DFT results

Task: estimate the LAK on r2SCAN geometries result for an O atom (neighbours Ga at 1.84 Å (which has 4 O), Ga at 1.86 Å (3 O), In at 2.30 Å (6 O); 2.48 Å from the defect) at an O vacancy (charge +1; the missing O was bonded to 2 Ga and 3 Zn; nearest metals Ga at 1.6 Å, Zn at 2.3 Å, Zn at 2.4 Å, Ga at 2.4 Å and Zn at 2.4 Å) in amorphous InGaZnO4 of low density (5.53 g/cm³) (remark: not checked against measurements; a learned potential made the glass; this form is never the stable one in HSE06).
Answer: one-third of the trace of the ¹⁷O hyperfine tensor -61.8 MHz, principal value of A(¹⁷O) with the smallest magnitude -49.7 MHz, principal ¹⁷O hyperfine coupling constant of intermediate magnitude -50.1 MHz and largest-magnitude principal value of the ¹⁷O hyperfine tensor -85.8 MHz